| formula | space group | system | theory | result |
|---|---|---|---|---|
| Rb2Mg7Mo12O32 | P3m1, #156 | - | DFT-r2SCAN | G 62 GPa; E-modulus 161 GPa |
| Heusler Ni2NbSn(221) surface | - | no spin | DFT-r2SCAN | electron work function 4.60 eV |